{"formula": "cyclo[CCCH2CH2CCH(O)CH2CH2] adsorbed on Ir(211)", "xc": "optB88-vdW//rev-vdW-DF2", "remark": "the same calculation in rev-vdW-DF2 missed its lab check", "formation energy relative to H2O(g), CH4(g) and H2(g) [eV]": 6.81}
{"formula": "Mo(CH3C(O)CC(CH3)O) adsorbed on Mo(110)", "xc": "rev-vdW-DF2", "remark": "this method missed its lab check", "formation energy w.r.t. Mo(s) + CH4(g) + H2O(g) + H2(g) [eV]": 3.83}
{"formula": "CN-precovered Ru(0001) (3.9 CN per nm²) with adsorbed CH2CC", "case": "1.02 nm² cell", "xc": "r2SCAN+rVV10//rev-vdW-DF2", "remark": "the same calculation in rev-vdW-DF2 missed its lab check on clean surfaces; the layer rearranges into a higher form than its reference, and a lower one may exist", "ΔEf [CH4(g)/H2(g) reference] [eV]": 3.77, "change in adsorption energy relative to the clean surface (positive = weaker binding) [eV]": 0.51}
{"formula": "low-density amorphous InGaZnO4 (5.53 g/cm³) containing one interstitial N2 molecule", "case": "at a site beside a void where it rests at charge 0 as an N2 molecule, with N bonded to no metal, and N bonded to no metal, Fermi level at the conduction band minimum, against N2 gas", "xc": "DFT-HSE06", "remark": "a learned potential made the glass; not checked against measurements; without dispersion; one site in one model", "defect formation energy E^f[X^q] for q = 0 [eV]": 0.07}
{"formula": "CH3NC(CH3)(O)NCH2 on Co(0001)", "xc": "r2SCAN+rVV10//rev-vdW-DF2", "remark": "the same calculation in rev-vdW-DF2 missed its lab check", "formation energy relative to CH4(g), NH3(g), H2O(g) and H2(g) [eV]": 4.94}
{"formula": "Ru(OH) adsorbed on Al-terminated RuAl(100)", "xc": "optB88-vdW//rev-vdW-DF2", "remark": "the same calculation in rev-vdW-DF2 missed its lab check", "formation energy with Ru(s), H2O(g) and H2(g) as reference states [eV]": 0.43}
{"formula": "cyclo-C(O)CCHCHCHCCH2CH2 adsorbed on Rh(211)", "xc": "rev-vdW-DF2", "remark": "this method missed its lab check", "formation energy relative to H2O(g), CH4(g) and H2(g) [eV]": 7.13}
{"formula": "substitutional F on the O site in amorphous In-Zn-O (In:Zn = 1:5)", "case": "at an O site originally bonded to Zn at 1.94 Å, In at 2.09 Å, In at 2.25 Å, Fermi level at the conduction band minimum, against ½F2 and ½O2", "xc": "DFT-r2SCAN", "remark": "a learned potential made the glass; not checked against measurements; one site in one model; may include the glass's own relaxation; in a larger cell the conduction band may take its electrons; includes a lasting rearrangement of the glass", "defect formation energy E^f[X^q] for q = -1 [eV]": 1.03}
{"formula": "amorphous indium gallium zinc oxide (In:Ga:Zn = 10:1:1 in atomic ratio) with interstitial chlorine", "case": "at a site where it rests at charge -1 as a chloride ion, with Cl bonded to In at 2.49 Å, In at 2.54 Å, Fermi level at the conduction band minimum, against ½Cl2", "xc": "HISS", "remark": "a learned potential made the glass; not checked against measurements; one site in one model", "defect formation energy E^f[X^q] for q = -1 [eV]": -1.27}
{"formula": "SiH2SiH2 on a C54 TiSi2(131) surface terminated by both Si and Ti atoms (indexed with a < b < c)", "xc": "r2SCAN+rVV10//rev-vdW-DF2", "remark": "the same calculation in rev-vdW-DF2 missed its lab check; some starts fell apart, so it may be short-lived", "ΔEf [SiH4(g)/H2(g) reference] [eV]": -1.70}
{"formula": "atomic Cu adsorbed on Al-terminated θ-CuAl2(001)", "xc": "rev-vdW-DF2", "remark": "this method missed its lab check; the surface itself rearranges", "E_f vs. bulk Cu [eV]": 0.40}